| crystal | system | method | remark | result |
|---|---|---|---|---|
| amorphous oxide of Ga and Zn in the atomic ratio 5:1 | Ga atom (neighbours O at 1.89, 1.90, 1.97 and 2.01 Å; H at 1.62 Å; nearest metal Ga at 2.97 Å; 1.62 Å from the defect) at an O vacancy holding two H (charge 0; as two H on metals; the missing O was bonded to 3 Ga; nearest metals Ga at 1.7 Å, Ga at 1.9 Å, Ga at 2.0 Å, Ga at 3.2 Å and Zn at 3.2 Å) | LAK on r²SCAN geometries | such values missed their lab check; a learned potential made the glass; includes a lasting rearrangement of the glass | C_Q(⁷¹Ga) -18.7 MHz; quadrupolar asymmetry parameter ηQ 0.78 |
| amorphous oxide with a metal composition of In:Ga:Zn = 1:4:1 | Ga atom (bonded to 4 O; 2.98 Å from the defect) at an O vacancy holding one H (charge -1; as H on metal; the missing O was bonded to 2 Ga and 1 Zn; nearest metals Ga at 1.3 Å, Ga at 1.7 Å, Zn at 2.1 Å, Ga at 3.0 Å and Ga at 3.5 Å) | HSE06 on r²SCAN geometries | such values missed their lab check; a learned potential made the glass; metals trap two of the electrons, and in HSE06 such forms are almost never as stable as charge +1 | C_Q(⁷¹Ga) -18.0 MHz |
| amorphous oxide of In and Ga in the atomic ratio 1:5 | Ga atom (with a share of the trapped electrons; neighbours O at 1.91, 1.94 and 1.95 Å; nearest metal Ga at 2.43 Å; 1.55 Å from the defect) at an O vacancy with one H 2.9 Å away (charge -1; as H on metal; the missing O was bonded to 4 Ga; the metals nearest to the vacant site are Ga at 1.4 Å, Ga at 1.5 Å, Ga at 2.4 Å, Ga at 3.5 Å and Ga at 3.8 Å) | DFT-r2SCAN | such values missed their lab check; a learned potential made the glass; metals trap two of the electrons, and in HSE06 such forms are almost never as stable as charge +1 | C_Q(⁷¹Ga) -25.0 MHz; quadrupolar asymmetry parameter ηQ 0.07 |
| amorphous oxide of In and Ga in the atomic ratio 1:2 | Ga atom (bonded to 4 O at 1.80 to 1.89 Å), sample 5, generated by quenching, no defect introduced | r²SCAN with semicore states | such values missed their lab check; a learned potential made the glass | C_Q(⁷¹Ga) -19.4 MHz |
| a-Ga2O3 | Ga atom (bonded to 4 O and 1 H; to 4 O without the defect; 1.89 Å from the defect) at interstitial H (charge -1; as H on metal; nearest metals Ga at 1.7 Å, Ga at 1.9 Å, Ga at 2.8 Å, Ga at 3.2 Å and Ga at 3.3 Å) | LAK on r²SCAN geometries | such values missed their lab check; a learned potential made the glass; usually not the lowest form at this charge | C_Q(⁷¹Ga) 11.2 MHz |
| amorphous oxide of Ga and Zn in the atomic ratio 2:1 | Ga atom (bonded to 5 O at 1.84 to 2.00 Å), sample 8, generated by quenching, no defect introduced | r²SCAN with semicore states | such values missed their lab check; a learned potential made the glass | C_Q(⁷¹Ga) 16.4 MHz |